First-principles data

## Ga4AlP4Sb (No. 8), gallium-site zinc (site 4 of 4), 1 in 12
r2SCAN results
length of lattice vector a: 13.15 Å
length of lattice vector b: 3.896 Å
c-axis lattice parameter: 9.727 Å
⟨dNN⟩ (dopant site, 4-fold coordination): 2.380 Å
atomic volume change ΔΩ/Ω0: -0.360 %

## Cu4Al4Te3SeS4 (P1)
PBEsol results
computed band gap: 1.1 eV

## magnesium tin selenide Mg3SnSe4 (No. 121), (100) surface plane, 15.4 Å film
MS0 results
electron affinity: 5.4 eV

## MgSc14Hf intermetallic (No. 123)
PBEsol results
density of states within about 0.4 eV of the Fermi energy: 1.659 states/eV per atom

## magnesium hafnium oxide MgHf2O5 (No. 63)
PBEsol results
cell volume per atom: 13 Å3/atom

## TiV5Pd2 (P-4m2), Sc substituting for Ti, 1 in 4
r2SCAN results
density of states within about 0.4 eV of the Fermi energy: 1.104 states/eV per atom

## SnGe3S4Se2Te2 (No. 8)
r2SCAN+D3(BJ) results
average nearest-neighbor distance around Ge (CN = 6): 2.682 Å
average nearest-neighbor distance around Sn (CN = 6): 2.668 Å

## Mg4SnSe2STe2 (No. 6)
r2SCAN results
cell volume per atom: 24 Å3/atom

## Ga3TeSeS (No. 8)
HSE06+D3 results
mean interlayer spacing ⟨d⟩: 8.414 Å

## rubidium magnesium manganese fluoride Rb2MgMnF6 (No. 123), magnesium-site silver, 1 in 4
HSE06 results
remark: not the ground state
computed largest energy gap near the Fermi level: 4.037 eV
computed HOMO-LUMO energy gap ΔEHL: 0.000 eV
total spin moment ms of the cell: 19 Bohr magnetons
maximum atom-resolved spin moment: 4.169 Bohr magnetons

## In3Ga4As2Sb5 (No. 1), arsenic-site sulfur (next to 3 Ga and 1 In), 1 in 4
r2SCAN+D3(BJ)-ATM+SOC results
remark: doubtful: it includes the strain energy of another functional's geometry
substitution energy E_sub: 0.0 eV

## Mg6Pt5Ag intermetallic, thin film exposing the (001) face, about 14 Å thick ({101} on the underlying tetragonal axes), with Cd for the outermost Mg
PBEsol results
E_vac − EF: 4.6 eV

## Au3Cu2 intermetallic (No. 12)
vdW-DF-cx results
remark: doubtful: it includes the strain energy of another functional's geometry
ΔHf: 0.0 eV/atom

## HgIn2PbICl3 (Cm)
PET-OMat-S+D3(BJ) (machine-learned potential) results
bulk elastic modulus: 18 GPa

## K2PtSb2 (Cmcm), (100) surface, 13.8 Å film
SCAN+rVV10 results
VBM depth below vacuum: 3.0 eV

## W4Mo3 intermetallic (No. 160), (11-20) surface plane, 11.1 Å film
optPBE-vdW results
density of states within about 0.2 eV of the Fermi energy: 0.776 states/eV per atom

## cobalt gallium germanide CoGaGe (No. 62), cobalt-site aluminum, 1 in 8
r2SCAN results
substitution energy E_sub: 0.8 eV

## U2W (I4/mmm), (100) surface, 6.8 Å film
HSE12s results
remark: doubtful: it includes the strain energy of another functional's geometry
surface energy: 2.3 J/m²

## barium chromium sulfide Ba3Cr2S6 (No. 167), barium-site strontium, 1 in 12
MACE-MPA-0 (machine-learned potential) results
remark: not the ground state
substitution energy E_sub: 0.2 eV

## calcium tantalum platinum germanide Ca2TaPt3Ge4 (No. 21)
PBEsol results
density of states within about 0.4 eV of the Fermi energy: 0.413 states/eV per atom

## Fe2Ni3 intermetallic (No. 12)
HSE06 results
computed band gap: 0.0 eV

## BaSr2Ca4 intermetallic (No. 156), neutral antisite strontium on the barium sublattice, 28-atom cell, from the pure elements
r2SCAN results
ΔEf: -0.1 eV

## scandium selenide Sc2Se (No. 164), neutral scandium self-interstitial, 27-atom cell
HSE06 results
remark: doubtful: a label or description may not fit the structure that was computed
density of states within about 0.4 eV of the Fermi energy: 0.671 states/eV per atom

## RuN2 (Pnnm), Cl substituting for N, 1 in 16
r2SCAN results
length of lattice vector a: 4.119 Å
length of lattice vector b: 4.955 Å
c-axis lattice parameter: 2.794 Å
mean dopant–nearest-neighbour distance: 2.133 Å
atomic volume change ΔΩ/Ω0: 5.872 %